Computed values

- O vacancy with added N near the interface of monoclinic HfO2(001) on amorphous SiO2, located in the monoclinic-phase HfO2, 0.2 Å off interface #1: HISS (remark: one site in one model; not checked against measurements) binding energy of N relative to a free N atom (positive if bound), charge state 0 before and after binding 5.47 eV, binding energy of N relative to a free N atom (positive if bound), charge state -1 before and after binding 8.64 eV, binding energy (positive if bound) relative to a free N atom (Fermi level at the CBM of monoclinic HfO2) 8.42 eV
- GaN(10-10) with coadsorbed OH (one on each surface Ga) and H (one on each surface N), etch step *NH + HCl(g) → Cl (on 1 Ga) + *NH-H (HCl splitting its H-Cl bond), 0.99 nm² slab model: r²SCAN+rVV10 length of the new nitrogen–hydrogen bond in the reaction product 1.02 Å
- gaseous Mo(Me-amd)2⁻, doublet, rearranged, anion of: bis(N,N'-dimethylacetamidinato)molybdenum: ωB97X-D3(BJ) (remark: the ion is at best metastable) zero-point energy 7.108 eV
- Ge-I, yttrium on a lattice site, 1×10²⁰ cm⁻³ defects in the -1 charge state, Y displaced from the lattice site on relaxation, without phonon–carrier scattering: PBEsol (partly with r²SCAN force constants) + T-matrix and Boltzmann transport (remark: the same calculation in r2SCAN missed its lab check on dopants that give free carriers; from a small supercell, whose images affect the defect strongly; the host's gap nearly or wholly closes in this functional; rough, as an atom is too loosely held to be harmonic; rough, as it relaxed to another structure than r2SCAN's; that move may be an artifact of one k-point; rough, as its distortion may be an artifact of one k-point) lattice thermal conductivity κ_L at 300 K in the mass-only approximation for defect scattering 49.1 W m⁻¹ K⁻¹, lattice thermal conductivity κ_L at 300 K including only the force-constant perturbation of the defect 16.1 W m⁻¹ K⁻¹